DFT results

formula, space group, case, functional, remark, result
U4N4ICl3, I4mm, -, DFT (PBEsol), doubtful, density of states within about 0.4 eV of the Fermi energy 1.477 states/eV per atom; spin polarization around the Fermi energy 93.03 %
NbGe₂, "P6₄22, no. 181", "neutral missing Ge atom, 27-atom cell", HSE06 hybrid DFT, -, density of states within about 0.4 eV of the Fermi energy 0.301 states/eV per atom
TiRuIrSn, "Imm2, no. 44", -, HSE06 hybrid DFT, -, density of states within about 0.4 eV of the Fermi energy 0.246 states/eV per atom
FeCo₂, "P2₁/m, no. 11", -, HSE06 hybrid DFT, "doubtful: the cells may be in different spin or electronic states, so their differences needn't come from the stated change", density of states within about 0.4 eV of the Fermi energy 0.424 states/eV per atom